Q: What does PBE give for Cd3 Se2 Te2 Zn1 (space group Pm, no. 6)?
A: The calculated E_g^dir is 0.473 eV.

Q: What does PBE0@PBE give for N2 Nb1 S1 Y1 (space group P-6m2, no. 187) (under uniaxial strain of +0.5% in the [0001] direction)?
A: The calculated E_g^dir is 2.095 eV.